DFT results

TaNbNi(110) (No. 69), 4.2 Å thick film | DFT-r2SCAN | density of electronic states g(E) within roughly 0.2 eV on either side of the Fermi level: 1.230 states/eV per atom